{"compound": "FeAl6Si2", "space_group": "P-62m", "method": "r2SCAN+DMFT at 600 K with a fixed double counting", "relative DMFT spectral weight of the magnetic ions at the poorer gap edge (taken as 0 for no gap or a gap set by a wide band) [%]": 0.00, "site-averaged persistent magnetic moment μ_Fe in DMFT [Bohr magnetons]": 0.26}
{"compound": "Al2Co3Ge2", "space_group": "Immm, no. 71", "method": "PBEsol+DMFT at 600 K with a fixed double counting", "relative DMFT spectral weight of the magnetic ions at the poorer gap edge (taken as 0 for no gap or a gap set by a wide band) [%]": 0.00, "site-averaged persistent magnetic moment μ_Co in DMFT [Bohr magnetons]": 0.17}
{"compound": "GaMnNi2", "space_group": "I4/mmm, no. 139", "method": "r2SCAN+DMFT at 600 K with a fixed double counting", "relative DMFT spectral weight of the magnetic ions at the poorer gap edge (taken as 0 for no gap or a gap set by a wide band) [%]": 0.00, "site-averaged persistent magnetic moment μ_Mn in DMFT [Bohr magnetons]": 3.42}
{"compound": "BiCoO3", "space_group": "Pnma", "system": "j: 0.3, double counting: following, bands: pbesol, kelvin: 600", "method": "PBEsol+DMFT at 600 K with J = 0.3 eV", "relative DMFT spectral weight of the magnetic ions at the poorer gap edge (taken as 0 for no gap or a gap set by a wide band) [%]": 0.00}